Calculated properties

compound & space group & case & functional & remark & result \\
\hline
C-site vacancy in the interface region of SiO$_2$ on a 4H-SiC(1$\bar{1}$00) substrate & - & 2.0 Å into the 4H-SiC from interface 1, at a site bonded to 4 Si & HSE06 & one site in one model; this method missed its lab check & isotropic 29Si hyperfine splitting constant of the atom bearing the most spin density, in the -1 charge state -338.8 MHz \\
InGaZnO4 & P2/m & Si on Ga's site next to a vacancy of In, with its cations ordered, on the In site with 6 O neighbours at a mean 2.19 Å, net spin 2 μB at charge 0 and 1 μB at charge -1 & HSE06 + one-dimensional multiphonon theory & one charge is never the lowest (negative U); the same atoms are lower as another defect; the carrier changes its orbital on the way; from an extrapolated curve; such values missed their lab check badly, and real capture can be far faster & direct MPE electron capture cross section at 300 K (initial charge 0) 2.7e-17 cm²; direct MPE electron capture cross section at 150 K (initial charge 0) 9e-18 cm²; direct MPE electron capture cross section at 450 K (initial charge 0) 5.6e-17 cm²; direct multiphonon electron capture coefficient at 300 K for the defect in charge state 0 6.4e-10 cm³/s; thermal activation energy of σ$_n$ near 300 K, electron capture at q = 0 0.05 eV \\
Ge(100)-(2×1):F with one F per dimer atom & - & etch step (*Ge)2(*GeF)GeF + H(g) → (*Ge)2GeHF + *GeF• (H• breaking the Ge-Ge dimer bond), 1.28 nm² cell & RPBE//r2SCAN+rVV10 & not checked against measurements & reaction energy ΔE$_r$ (product relative to isolated reactants) -1.57 eV \\
reaction AlI3* → AlI2* + I* on Al-terminated γ-TiAl(110) precovered with 8.8 CH3 per nm² & - & 1.37 nm² cell & harmonic transition-state theory on optB88-vdW//rev-vdW-DF2 & the same calculation in rev-vdW-DF2 missed its lab check on clean surfaces' barriers; the layer has a lower arrangement that the search missed; the barrier may be too high, as the path starts above the reactants' lowest state; the saddle has no imaginary mode on a rigid slab; the surface itself rearranges; the search may have missed a lower arrangement of the layer; may include a further rebuilding of the surface; the layer is metastable; may be too fast, as any rise to the separated fragments isn't counted & log₁₀ of the reaction probability per gas-surface collision at 300 °C, without blocking by the layer -5.8 \\
amorphous gallium-zinc oxide (5:1 Ga:Zn) & - & Ga atom (bonded to 5 O at 1.89 to 1.99 Å), defect-free, quenched sample 4 & r2SCAN with semicore states & such values missed their lab check; a learned potential made the glass & gallium-71 quadrupolar coupling C_Q 9.3 MHz \\
gaseous AlH2(OH) & - & name: dihydrido(hydroxo)aluminium & binary-encounter-Bethe (BEB) theory on G0W0 levels//ωB97X-D3(BJ) & not checked against measurements & Maxwellian-averaged ionization rate coefficient at an electron temperature of 2 eV 1e-16 m³/s; Maxwellian-averaged ionization rate coefficient at an electron temperature of 3 eV 1e-15 m³/s; Maxwellian-averaged ionization rate coefficient at an electron temperature of 5 eV 7.4e-15 m³/s; Maxwellian-averaged ionization rate coefficient at an electron temperature of 10 eV 4e-14 m³/s \\
Pca2_1 ZrO$_2$ with 12.5 cat.% Al clustered on adjacent cation sites and compensating V_O on 3.12% of O sites & - & stress-free, Zr28Al4O62 cell & GGA-PBEsol & not checked against measurements & lattice constant a 5.227 Å; b 5.002 Å; c lattice parameter 5.036 Å \\
bare (110)-oriented Mo & - & band of the antisymmetric C-H stretch of CH3 bonded to Si (2 modes per cell) at the reacting site after the step SiHMe3 → SiMe3* + H*, 1.1 nm² cell & r2SCAN+rVV10 & such values missed their lab check in r2SCAN+rVV10; the product may have lower forms & harmonic wave number of the lowest-energy mode in the band 3084 cm-1; harmonic vibrational frequency of the band's highest mode 3113 cm-1 \\
extra N atom at an interstitial site near the amorphous Al$_2$O$_3$/amorphous InGaZnO$_4$ interface & - & 1.1 Å into the amorphous InGaZnO4 from interface 1, bonded to 1 Ga + 2 O at charge +3, bonded to 1 Al + 1 Ga + 1 O + 1 Zn at charge -1 & HSE06 & one site in one model & total spin magnetisation in charge state -1 0.00 μ_B; length of the shortest bond formed by the N atom, with O, charge state -1 1.459 Å; q$_{IAO}$(N), charge state -1 -0.65 e \\
free-standing 2H-WS$_2$ monolayer containing Se_S next to V_S in the opposite S sublayer & - & - & r2SCAN+rVV10 & - & equilibrium charge state at midgap 0.00 e \\
wurtzite AlN & P6$_3$mc, #186 & hafnium-on-aluminum substitution paired with an aluminum vacancy (Hf$_\text{Al}$–V$_\text{Al}$), charge +1, spin 3/2, about Cs symmetry, nucleus: Al with 4 N at 1.87 to 1.88 Å, 1.88 Å from the atom with the most spin, mean of 2 alike & HSE06 & the ground state is unsure; the isotropic part lacks core polarization & ²⁷Al isotropic hyperfine coupling constant -9.72 MHz; b(²⁷Al) = (A$_∥$ − A$_{iso}$)/2 0.36 MHz \\
α-cristobalite SiO2(101) with 4.9 single silanols per nm² & - & band of the antisymmetric Si-Cl stretch of Cl bonded to Si (mixed with the skeletal bend at Si bonded to three Cl and O; 3 modes per cell) at the reacting site after the step Hf-O-H* + SiCl4 → Hf-O-SiCl3* + HCl (earlier: HfCl4 binds at O-H and loses Cl as HCl, then H2O replaces the grafted group's Cl with OH, releasing HCl (three times)), 1.6 nm² cell & GGA-PBEsol & not checked against measurements; another conformer than in r2SCAN+rVV10; a dipole slope is far from the other methods'; the product may have lower forms; rough, from few k-points & IR intensity per cell summed over both in-plane directions 540 km/mol \\
polar orthorhombic ZrO$_2$ (space group Pca2₁) & - & (011) film at +1% biaxial strain, uniform polarization reversal through the tetragonal structure & HSE06 on r2SCAN+rVV10 geometries & not checked against measurements & polarisation switching barrier 43.6 meV per formula unit \\
RhSi & Pnma, #62 & dissolved Li, rich limits set by the pure elements or spontaneous vacancies, ignoring other compounds & r²SCAN & this method missed its lab check & Q (V_Si mechanism, equilibrium, Rh-rich, from the most stable site) 1.92 eV; equilibrium activation energy for diffusion by the Si vacancy mechanism, relative to its most stable site (Si-rich limit) 5.26 eV \\
TiSi$_2$ & Fddd, #70 & I trapped at a vacancy of Ti, I next to 4 Ti and 10 Si, one Si atom moved from its own site to a site of Ti & r2SCAN+rVV10 on rescaled r2SCAN geometries & not checked against measurements; the small cell strains the interstitial, raising its energy & E$_b$ of interstitial I to the vacancy (no ZPE, E$_b$ > 0 for attraction) 2.50 eV; E$_b$(I–vacancy) for interstitial I (positive = bound, incl. r²SCAN ZPE) 2.50 eV \\
single interstitial Y atom in a-LaAlO$_3$ & - & charge +3, Fermi level at mid-gap, mean over cells' lowest sites & DD-PBE0 on r2SCAN geometries & not checked against measurements; a learned potential made the glass & solution energy referenced to the isolated Y atom -8.77 eV \\